DFT (LDA) gives GeSi2N4 (space group Pm) a calculated widest band gap in the vicinity of the Fermi level of 3.741 eV and a calculated energy gap between occupied and unoccupied states of 3.741 eV. WC predicts that the neutral fluorine vacancy in LiF (space group I4/mmm) (+0.5% biaxial (001) strain, 32-atom supercell, F-rich conditions) (remark: doubtful: it includes the strain energy of another functional's geometry) has a ΔE_f of 6.88 eV.